DFT-HSE06 predicts that Mg₃PtPd (Cmcm, #63) has a DOS within ~0.2 eV of EF of 0.306 states/eV per atom. WC predicts that a (100)-oriented surface of Cs₂TlSb (Imm2, #44) (9.2 Å thick layer) has an ionisation energy of 1.47 eV. DFT-r2SCAN predicts that In₃AlPSb₃ (R3m, #160) has an a-axis lattice constant of 4.454 Å and a c-axis length of 43.74 Å. DFT-HSE06 gives the (11-20) surface of Sr2NiCu (R3m) (4.2 Å film) a DOS within ~0.2 eV of EF of 0.627 states/eV per atom. DFT-PBEsol predicts that Ti₄Mn₁₆Al₃Ga (P-43m, #215) has a formation enthalpy of -0.27 eV atom⁻¹. mBEEF gives AuCuGa₂O₄ (P-6m2, #187) a harmonic average of the effective mass of holes over crystal directions of 0.442 mₑ. OFR2 gives a neutral La monovacancy (VLa) in La₄AgGa (P4/mcc, #124) (supercell size: 24 atoms) a DOS within ~0.4 eV of EF of 1.252 states/eV per atom. DFT-r2SCAN gives a neutral As monovacancy (VAs) (site 3 of 3) in Ga₂NAs (Pm, #6) (supercell size: 24 atoms) a mean outward displacement of first-shell atoms from the defect site of -0.135 Å and a maximum host-atom displacement Δr_max of 0.401 Å. DFT-PBEsol predicts that Zn replacing Al (ZnAl) (site 1 of 2) in Cu₅Al (P3m1, #156) (25% Zn substitution) has a DOS within ~0.4 eV of EF of 0.310 states/eV per atom. Stillinger-Weber (force field) predicts that Cd₄HgS₂Se₃ (R3m, #160) has a B0 of 56 GPa. MACE-MPA-0+D3(BJ) (machine-learned potential) predicts that a neutral K monovacancy (VK) in CsKAgSb (Ama2, #40) (vs. pure elements, 32 atoms/cell) has a formation energy E_f of 1.19 eV. DFT-r2SCAN predicts that Ag₃Pd₃Cd₂ (Fmmm, #69) has an atomic volume of 16.8 Å³/atom. HISS gives a (110)-oriented surface of Ca₂Mg₃Y (P4/mmm, #123) (10.8 Å thick layer) a DOS within ~0.2 eV of EF of 0.651 states/eV per atom. r2SCAN+SOC predicts that WRu₂Ga (P4/mmm, #123) has an atomic volume of 14.1 Å³/atom. r2SCAN+rVV10 predicts that Nb replacing Mo (Nb_Mo) (next to 4 S and 2 Se) in Mo₂V₂S₃Se₅ (Pm, #6) (substitution level 1/4) (remark: doubtful: the cells may be in different spin or electronic states, so their differences needn't come from the stated change) has a DOS within ~0.4 eV of EF of 0.397 states/eV per atom and a total spin magnetic moment of the cell of 3.958 μB. DFT-r2SCAN predicts that Sn replacing P (SnP) in In₃Al₃PAs₅ (P1, #1) (substitution level 1/4) has an a-axis lattice constant of 4.146 Å, a lattice constant b of 8.319 Å, a c-axis length of 9.319 Å, a doped-site bond distance d_avg, averaged over the 4 nearest neighbours of 2.681 Å and a relative change in mean atomic volume of 1.537 %. TM gives B replacing C (B_C) (site 1 of 2) in V₄GaC₃ (P6₃/mmc, #194) (16.7% B substitution) a DOS within ~0.4 eV of EF of 0.414 states/eV per atom. SG4 gives S replacing Se (SSe) (next to 3 Cu and 1 Ge) in orthorhombic Cu₂GeSe₃ (substitution level 1/15) a DOS within ~0.4 eV of EF of 0.190 states/eV per atom. PET-MAD-S 1.6 (machine-learned potential) gives Nb₂RuSi₂ (P4/mbm, #127) a formation enthalpy of -0.63 eV atom⁻¹. TM gives Li replacing Al (LiAl) (6-fold site) in δ-Al₃Ni₂ (substitution level 1/18) a DOS within ~0.4 eV of EF of 0.332 states/eV per atom. DFT-r2SCAN predicts that Ta replacing vanadium (Ta_V) in Nb₆VPd (I4/mmm, #139) (substitution level 1/4) has an a-axis lattice constant of 4.615 Å, a c-axis length of 12.94 Å, a doped-site bond distance d_avg, averaged over the 14 nearest neighbours of 3.010 Å and a relative change in mean atomic volume of 0.799 %. DFT (LDA) predicts that a (101)-oriented surface of W₃RuIr₂ (P4/mmm, #123) (10.7 Å thick layer) (remark: doubtful: it includes the strain energy of another functional's geometry) has a surface formation energy of 3.90 J/m2. SCAN+rVV10 predicts that VFe₃ (Fmmm, #69) (remark: doubtful) has a total magnetic moment per atom of 1.44 Bohr magnetons per atom. SCAN gives Ga replacing Ta (GaTa) in TaSi₄C₅ (P3m1, #156) (substitution level 1/4) a DOS within ~0.4 eV of EF of 0.078 states/eV per atom.